Compound  Case  Method  Remark  Removal energy (at the easiest site found, with any ligands taken from the surface) [eV]
rearranged form of amorphous Si3N4 with F and NH, after replacing 2.6 N per nm² by 3 F each  removal of one surface atom as SiF4(g), 1.16 nm² cell  rev-vdW-DF2//r2SCAN+rVV10  not checked against measurements; a rebuilt layer, which a real surface needn't reach; an upper bound; one patch of a glass that a learned potential made  3.15